{"formula": "Si2N2O", "sg": "Cmc21", "case": "vanadium on the Si site, charge 0, spin 1/2, about C1 symmetry, nucleus: Si with 1 O at 1.62 Å and 3 N at 1.71 to 1.73 Å, 3.16 Å from the atom with the most spin", "xc": "DD-PBE0 on HSE06 geometries", "remark": "the isotropic part lacks core polarization", "isotropic ²⁹Si hyperfine coupling a [MHz]": -21.3, "axial ²⁹Si hyperfine coupling b (A∥ = a + 2b) [MHz]": -1.51}
{"formula": "o-HfO2", "sg": "Pca21", "case": "F on the O site neighboring F on the O site (FO–FO), charge +1, spin 1/2, on the O site with 3 Hf at a mean 2.10 Å and the O site with 3 Hf at a mean 2.10 Å, about C1 symmetry, nucleus: Hf with 7 O at 2.06 to 2.23 Å, 3.33 Å from the atom with the most spin", "xc": "DD-PBE0 on HSE06 geometries", "remark": "hardly checked against measurements for such a metal; this charge is never the stable one; the electron may be partly the host's own; the orbital term is left out, and may be large; the isotropic part lacks core polarization", "isotropic ¹⁷⁷Hf hyperfine coupling a [MHz]": -9.49, "axial ¹⁷⁷Hf hyperfine coupling b (A∥ = a + 2b) [MHz]": 2.06}
{"formula": "Ir(CH2CHCHCH2)Cp adsorbed on Ir(111) precovered with 7.4 O per nm²", "case": "1.61 nm² cell", "xc": "rev-vdW-DF2", "shortest bond from adsorbate C to surface Ir [Å]": 2.11, "longest Ir-C bond length within the adsorbate [Å]": 2.39, "Ir-H bond length within the adsorbate [Å]": 1.83, "C-H bond length within the adsorbate [Å]": 1.24, "longest C-C bond length within the adsorbate [Å]": 1.48}
{"formula": "the gas-phase ligand exchange Ta(CH3)3I2 + Al(CH3)3 → Ta(CH3)4I + Al(CH3)2I", "xc": "ωB97X-D3(BJ)", "reaction entropy at 298 K and 1 bar [J/(mol K)]": 22.9, "zero-point contribution to the reaction enthalpy [kJ/mol]": -0.1}
{"formula": "zinc-blende ZnS", "case": "Ge on the Zn site (GeZn), overall spin moment 0 μB when the defect charge is +2, 1 μB when it is +1", "xc": "r2SCAN + one-dimensional multiphonon theory with HSE06 coupling", "remark": "from an extrapolated curve; other routes probably dominate; such values missed their lab check badly, and real capture can be far faster", "direct multiphonon capture cross-section at 300 K (electron capture at charge +2) [cm²]": 8.9e-16}
{"formula": "clean Ru(0001) surface", "case": "band of the torsion of CH3 bonded to N (the higher in wavenumber of 2 such; 6 modes per cell) at the reacting site after the step Ta(NMe2)5 → Ta(NMe2)4* + NMe2*, cell covering 1.0 square nanometres", "xc": "rev-vdW-DF2", "remark": "such values missed their lab check in r2SCAN+rVV10; the product may have lower forms", "harmonic wavenumber (intensity-weighted mean) [cm-1]": 374}
{"formula": "amorphous HfAl2O5", "case": "reaction Hf-O + NH3 → Hf-NH2 + H-O of one molecule with one Hf-O bond, at one 2 Å bond picked as typical, with the attacked Hf bonded to 7 O, and the leaving O to 1 Al and 2 Hf at angles of 103° and 121° to the bond", "xc": "r2SCAN+rVV10", "remark": "this method missed its lab check on reaction energies; a learned potential made the glass; other bonds change too; the search is unsure in glasses with a metal; the attacked bond doesn't fully break", "free energy of reaction (each gas at 1 bar, 25 °C) [eV]": 2.15, "free energy of reaction (each gas at 1 bar, 400 °C) [eV]": 2.81, "free energy of reaction (each gas at 1 bar, 900 °C) [eV]": 3.66}
{"formula": "conversion of surface-bound NH3 to surface-bound NH2 and one H adatom on Rh(211) with acac preadsorbed at an areal density of 1.7 nm⁻²", "case": "1.78 nm² cell, acac: acetylacetonate", "xc": "optB88-vdW//rev-vdW-DF2", "remark": "the same calculation in rev-vdW-DF2 missed its lab check on clean surfaces' barriers; any barrier to entering the layer is left out", "energy of the transition state relative to the gas-phase reactant [eV]": -0.22}
{"formula": "β-Si3N4(0001) with OH and NH coverages of 6.0 and 6.0 nm⁻²", "case": "etch step (*N)2(*NH)Si(OH) + HF(g) + NH3(g) → (*N)(*NH)SiF(OH) + *NH + NH3(g) (HF breaking the Si-N back bond (to *N), with NH3 as the proton's relay), computational cell spanning 1.50 nm² in the surface plane", "xc": "transition-state theory on RPBE//r2SCAN+rVV10", "remark": "r2SCAN+rVV10 missed its lab check on barriers; a higher saddle may lie on the way; a proton is already shared or passed in the adsorbed state; the saddle covers only a later part of the step; the surface is metastable, as it has a lower form", "log10 of the rate constant of crossing the barrier in s⁻¹ (from the adsorbed state, 25 °C)": -14.3, "log10 of the rate constant of crossing the barrier in s⁻¹ (from the adsorbed state, 250 °C)": -2.2, "log10 of the rate constant of crossing the barrier in s⁻¹ (from the adsorbed state, 600 °C)": 4.2}
{"formula": "amorphous Ga-Zn oxide (Ga:Zn = 5:1)", "case": "Zn atom (neighbours O at 1.90, 1.91 and 1.94 Å; nearest metal Ga at 3.04 Å; 4.52 Å from the defect) at an O vacancy with one H 2.9 Å away (charge 0; as H on metal; the missing O was bonded to 3 Ga; the metals nearest to the vacant site are Ga at 1.7 Å, Ga at 1.8 Å, Ga at 2.2 Å, Ga at 3.4 Å and Ga at 3.4 Å)", "xc": "HSE06 on r2SCAN geometries", "remark": "a learned potential made the glass; this form is never the stable one in HSE06", "net s spin on the atom (in its PAW sphere) [electrons]": 0.003, "net p spin on the atom (in its PAW sphere) [electrons]": 0.003, "net d spin on the atom (in its PAW sphere) [electrons]": 0.002}
{"formula": "monoclinic ZrO2", "sg": "P21/c", "case": "H on the O site (HO), three-coordinate oxygen site, defect charge -1", "xc": "r2SCAN meta-GGA", "displacement of H from the lattice site [Å]": 0.21}
{"formula": "the reaction CH* → C* + H* on Al-terminated NiAl(100)", "xc": "harmonic transition-state theory on RPBE//rev-vdW-DF2", "log10 of the forward rate constant in s⁻¹ (200 °C)": -3.0, "log10 of the forward rate constant in s⁻¹ (300 °C)": -0.1, "log10 of the forward rate constant in s⁻¹ (400 °C)": 1.9, "log10 of the backward rate constant in s⁻¹ (300 °C, per site at unit coverages)": -0.6}
{"formula": "freestanding Hf0.5Zr0.5O2 membrane with (001) faces and 6 cation layers, derived from the polar oIII polymorph (Pca2_1)", "case": "polar along c, Hf and Zr alternating plane by plane, 1×2 supercell, 2 OH⁻ added to the positive end and 2 H⁺ added to the negative end of the polarization, 2 Nd replacing Hf and 1 missing O per 53 Å² cell, dopants placed in the outermost cation layer at the positive end", "xc": "PBEsol on r2SCAN+rVV10 geometries", "remark": "not checked against measurements; includes a lasting rearrangement of the host", "solution energy (taking up hexagonal Nd2O3 and giving off monoclinic HfO2) [eV per Nd]": -0.581}
{"formula": "α-cristobalite SiO2(101) with 4.9 single Si-OH groups per nm²", "case": "reaction O-Co(iPr-amd)* + H2S → O-Co(SH)* + HiPr-amd (co-reactant's ligand exchange; following O-H* + Co(iPr-amd)2 → O-Co(iPr-amd)* + HiPr-amd; the grafted Co is bonded to one O and one OH of the surface; iPr-amd = N,N'-diisopropylacetamidinato), cell cross-section 1.63 nm² parallel to the surface", "xc": "transition-state theory on HSE06-D3(BJ)//r2SCAN+rVV10", "remark": "r2SCAN+rVV10 missed its lab check on barriers; the products lie above the transition state; the reference surface isn't in its lowest form; the reference surface relaxed to a lower form", "log10 of the rate of crossing the barrier in s⁻¹ (from the gas at 1 Torr, per free site, 300 °C)": 4.8, "log10 of the rate of crossing the barrier in s⁻¹ (from the gas at 1 Torr, per free site, 400 °C)": 4.3, "log10 of the rate constant of crossing the barrier in s⁻¹ (from the adsorbed state, 100 °C)": 10.6, "log10 of the rate constant of crossing the barrier in s⁻¹ (from the adsorbed state, 200 °C)": 10.8, "log10 of the rate constant of crossing the barrier in s⁻¹ (from the adsorbed state, 300 °C)": 11.0, "log10 of the rate constant of crossing the barrier in s⁻¹ (from the adsorbed state, 400 °C)": 11.1}
{"formula": "shorted capacitor of wurtzite Al0.67Sc0.33N (0001) on Pt(111) and under Au(111)", "case": "8 cation planes thick, ordered alloy with zigzag chains of the rarer cation, fcc Pt and fcc Au strained to fit the film, abrupt single-domain model, polarized away from the top interface", "xc": "TASK on r2SCAN+rVV10 geometries", "remark": "the same calculation in HSE06 missed its lab check", "electron barrier (interface that the polarization points away from) [eV]": 2.86, "electron barrier (interface that the polarization points toward) [eV]": 2.63, "hole barrier (interface that the polarization points away from) [eV]": 1.02, "hole barrier (interface that the polarization points toward) [eV]": 1.26}
{"formula": "Ge(100)-(2×1):SH,H (one SH and one H per dimer, same-side SH ordering along the row)", "case": "recoil ejection of H from the surface, single trajectory, topmost H bonded to 1 surface S atom and given 4.562 eV of kinetic energy along the outward normal, 1.28 nm² supercell, T = 0 K", "xc": "r2SCAN molecular dynamics", "rise of the H (at 1.86 fs) [Å]": 0.54, "rise of the H (at 3.95 fs) [Å]": 1.06, "rise of the H (at 6.58 fs) [Å]": 1.53, "rise of the H (at 11.15 fs) [Å]": 2.03, "rise of the H (at 18.01 fs) [Å]": 2.52}
{"formula": "anatase TiO2", "sg": "I41/amd", "case": "Mg on Ti's site next to N on O's site, charge 0, spin 1/2, about Cs symmetry, nucleus: Mg with 5 O at 1.95 to 2.09 Å, part of the defect, 2.71 Å from the atom with the most spin", "xc": "r2SCAN on HSE06 geometries", "quadrupole coupling eQVzz/h of ²⁵Mg [MHz]": 10.3, "net spin on the atom (in its Voronoi cell) [electrons]": -0.001}
{"formula": "Ni2Al3", "sg": "P-3m1", "case": "Rh on the Ni site (RhNi)", "xc": "optB86b-vdW on r2SCAN geometries", "remark": "not checked against measurements", "solution energy (against bulk Rh and bulk Ni) [eV]": -0.43}
{"formula": "Mo((CH3)3CN)(N(CH3)2) adsorbed on Mo/Si-terminated tetragonal MoSi2(110)", "xc": "RPBE//rev-vdW-DF2", "remark": "the same calculation in rev-vdW-DF2 missed its lab check", "formation energy (against Mo(s), CH4(g), NH3(g) and H2(g)) [eV]": 6.04}
{"formula": "polar orthorhombic (Pca21) HfO2 with Sc on 12.5% of the cation sites and Mo on 6.25% of the cation sites", "case": "stress-free, one quasi-random Hf26Sc4Mo2O64 cell, uniform polarization reversal with the polar and spacer layers swapping roles", "xc": "DFT-LDA", "remark": "not checked against measurements; another path to the same state is lower", "switching barrier [meV per formula unit]": 100.8}
{"formula": "intermediate of the gas-phase reaction Ru(EtCp)(dmpd) + Si(NH2)4 → Ru(EtCp)(NH2) + Si(NH2)3(CH(C(CH2)(CH3))2)", "case": "singlet, with both the old and the new bonds; second reactant: a molecular model of an amino group; surface modeled: silicon nitride; dmpd: 2,4-dimethylpentadienyl", "xc": "ωB97X-D3(BJ)", "Ru-C distance (bond that the reaction breaks) [Å]": 2.13, "Ru-C Mayer bond order (bond that the reaction breaks)": 1.35, "Si-N distance (bond that the reaction breaks) [Å]": 2.00, "Si-N Mayer bond order (bond that the reaction breaks)": 0.68, "Ru-N distance (bond that the reaction forms) [Å]": 2.09, "Ru-N Mayer bond order (bond that the reaction forms)": 0.59}
{"formula": "AuAl2", "sg": "Fm-3m", "case": "free-standing (100) slab, 0.5 nm thick,, 3 atomic layers, Al-terminated on both sides, T = 300 K, transport along [011], projected onto atomic spheres", "xc": "r2SCAN meta-GGA", "share of the ballistic conductance (layer 1 from the top, Al) [%]": 33.0, "share of the ballistic conductance (layer 2 from the top, Au) [%]": 34.1}
{"formula": "gaseous AlMe2(iPr-amd)", "case": "name: (N,N'-diisopropylacetamidinato)dimethylaluminium", "xc": "G0W0@ωB97X-D3(BJ)//ωB97X-D3(BJ)", "remark": "not checked against measurements", "binding energy of occupied level 14 (counted from the highest, with levels of like energy grouped) [eV]": 14.9, "binding energy of occupied level 15 (counted from the highest, with levels of like energy grouped) [eV]": 15.4, "binding energy of occupied level 16 (counted from the highest, with levels of like energy grouped) [eV]": 15.6, "binding energy of occupied level 17 (counted from the highest, with levels of like energy grouped) [eV]": 16.6, "binding energy of occupied level 18 (counted from the highest, with levels of like energy grouped) [eV]": 17.0, "binding energy of occupied level 19 (counted from the highest, with levels of like energy grouped) [eV]": 17.7}
{"formula": "an O vacancy near the interface of amorphous Al2O3 on SnO(001)", "case": "0.8 Å into the amorphous Al2O3 from interface 2, at a site bonded to 2 Al", "xc": "HSE06+D3(BJ)", "remark": "one site in one model; one charge is only metastable; includes a wider rearrangement of the stack; not converged with the cell's size; a lower structure may be missing; this method missed its lab check; includes rebonding", "mass-weighted displacement ΔQ between the charge states (+2/0) [amu^½ Å]": 20.1}